TlMo3Te3 (space group P63/m, no. 176), (10-10) surface, 8.2-Å-thick slab by PBE => E_vac − E_F 3.63 eV